Calculated properties

We ran transition-state theory with Eckart tunneling on CCSD(T)//ωB97X-D3(BJ) on the gas-phase reaction between WOCl4 and SiH4 yielding the addition product WH(SiH3O)Cl4 (remark: not checked against measurements; may be far slower at low pressure; its basis overbinds saddles with such heavy atoms, so the barrier is probably too low) and found that its log10 k at 100 °C (high-pressure limit, k in cm³ molecule⁻¹ s⁻¹) is -28.0, its log10 k at 200 °C (high-pressure limit, k in cm³ molecule⁻¹ s⁻¹) is -24.9, its log10 k at 300 °C (high-pressure limit, k in cm³ molecule⁻¹ s⁻¹) is -22.8 and its log10 k at 400 °C (high-pressure limit, k in cm³ molecule⁻¹ s⁻¹) is -21.3.
We ran transition-state theory with Eckart tunneling on PBE0-D3(BJ)//ωB97X-D3(BJ) on the gas-phase oxidative addition Ru(C2H5)Cp(CO) + H2 → RuH2(C2H5)Cp(CO) (remark: the same calculation in ωB97M-V missed its lab check on rates; part of the path wasn't followed, so the barrier may be higher; a lower saddle may exist; one step's saddle wasn't found in DFT; may be far slower at low pressure) and found that its log10 k at 100 °C (high-pressure limit, k in cm³ molecule⁻¹ s⁻¹) is -18.6, its log10 k at 200 °C (high-pressure limit, k in cm³ molecule⁻¹ s⁻¹) is -16.8, its log10 k at 300 °C (high-pressure limit, k in cm³ molecule⁻¹ s⁻¹) is -15.5 and its log10 k at 400 °C (high-pressure limit, k in cm³ molecule⁻¹ s⁻¹) is -14.6.
When the homogeneous gas reaction in which HfI4 and Si2H6 swap ligands to yield HfHI3 and SiH3SiH2I is calculated with transition-state theory with Eckart tunneling on r²SCAN-D4//ωB97X-D3(BJ) (remark: not checked against measurements), the log10 k at 100 °C (high-pressure limit, k in cm³ molecule⁻¹ s⁻¹) is -28.2, the log10 k at 200 °C (high-pressure limit, k in cm³ molecule⁻¹ s⁻¹) is -25.3, the log10 k at 300 °C (high-pressure limit, k in cm³ molecule⁻¹ s⁻¹) is -23.4 and the log10 k at 400 °C (high-pressure limit, k in cm³ molecule⁻¹ s⁻¹) is -22.0.
We ran transition-state theory with Eckart tunneling on ωB97M-V//ωB97X-D3(BJ) on the gas-phase reaction Hf(CH3CH(CH3)O)4 + SiH3OH → Hf(CH3CH(CH3)O)3(OSiH3) + CH3CH(CH3)OH (second reactant: a molecular model of a lone silanol, in its smallest model; surface modeled: silica) (remark: not checked against measurements; overstated, as the saddle lies below the reactants) and found that its log10 k at 100 °C (high-pressure limit, k in cm³ molecule⁻¹ s⁻¹) is -11.6, its log10 k at 200 °C (high-pressure limit, k in cm³ molecule⁻¹ s⁻¹) is -12.8, its log10 k at 300 °C (high-pressure limit, k in cm³ molecule⁻¹ s⁻¹) is -13.5 and its log10 k at 400 °C (high-pressure limit, k in cm³ molecule⁻¹ s⁻¹) is -14.0.
We ran transition-state theory with Eckart tunneling on ωB97M-V//ωB97X-D3(BJ) on the gas-phase reaction SiF4 + HCOOH → SiF3OCHO + HF (remark: this method missed its lab check on rates) and found that its log10 k at 100 °C (high-pressure limit, k in cm³ molecule⁻¹ s⁻¹) is -21.0, its log10 k at 200 °C (high-pressure limit, k in cm³ molecule⁻¹ s⁻¹) is -19.6, its log10 k at 300 °C (high-pressure limit, k in cm³ molecule⁻¹ s⁻¹) is -18.6 and its log10 k at 400 °C (high-pressure limit, k in cm³ molecule⁻¹ s⁻¹) is -17.9.
When the gas-phase abstraction CuCl + H → Cu + HCl is calculated with transition-state theory with Eckart tunneling on ωB97M-V//ωB97X-D3(BJ) (remark: not checked against measurements; in ωB97M-V at 300 °C it's limited by collisions, so only an upper bound; overstated, as the saddle lies below the reactants), the log10 k at 100 °C (high-pressure limit, k in cm³ molecule⁻¹ s⁻¹) is -8.7, the log10 k at 200 °C (high-pressure limit, k in cm³ molecule⁻¹ s⁻¹) is -8.6, the log10 k at 300 °C (high-pressure limit, k in cm³ molecule⁻¹ s⁻¹) is -8.6 and the log10 k at 400 °C (high-pressure limit, k in cm³ molecule⁻¹ s⁻¹) is -8.6.
We ran transition-state theory with Eckart tunneling on ωB97M-V//ωB97X-D3(BJ) on the gas-phase reaction between CrO2Cl2 and H2 yielding the addition product Cr(OH)2Cl2 (remark: not checked against measurements; needs a change of spin, so may be far slower; may be far slower at low pressure; a path in another spin may be far faster) and found that its log10 of the singlet-channel high-pressure limiting rate coefficient in cm³ molecule⁻¹ s⁻¹ at 100 °C is -29.7, its log10 of the singlet-channel high-pressure limiting rate coefficient in cm³ molecule⁻¹ s⁻¹ at 200 °C is -26.4, its log10 of the singlet-channel high-pressure limiting rate coefficient in cm³ molecule⁻¹ s⁻¹ at 300 °C is -24.1 and its log10 of the singlet-channel high-pressure limiting rate coefficient in cm³ molecule⁻¹ s⁻¹ at 400 °C is -22.4.
We ran transition-state theory with Eckart tunneling on PBE0-D3(BJ)//ωB97X-D3(BJ) on the gas-phase insertion Pt(MeCp)(CH3)3 + SiH2 → Pt(SiH2CH3)(MeCp)(CH3)2 (remark: the same calculation in ωB97M-V missed its lab check on rates; a lower saddle may exist; may be far slower at low pressure) and found that its log10 k at 100 °C (high-pressure limit, k in cm³ molecule⁻¹ s⁻¹) is -13.5, its log10 k at 200 °C (high-pressure limit, k in cm³ molecule⁻¹ s⁻¹) is -13.7, its log10 k at 300 °C (high-pressure limit, k in cm³ molecule⁻¹ s⁻¹) is -13.9 and its log10 k at 400 °C (high-pressure limit, k in cm³ molecule⁻¹ s⁻¹) is -13.9.